amorphous SiO2 with 4.1 OH per nm², reaction O-[C4H12NSi]* + MoCl5 → O-MoCl4* + [C4H12NSi]Cl at a full inhibitor layer of bis(dimethylamino)dimethylsilane (bound by SiMe2(NMe2)2 + H* → SiC4H12N* + C2H7N; 2.1 per nm²), 1.45 nm² cell, gas at 10 Pa by transition-state theory on optB88-vdW//r²SCAN+rVV10 (remark: not checked against measurements; one patch of a glass that a learned potential made; the slab has a lower form; with estimated vibrations) => common logarithm of the forward reaction rate coefficient (per second, from the adsorbed state) at 400 °C -6.0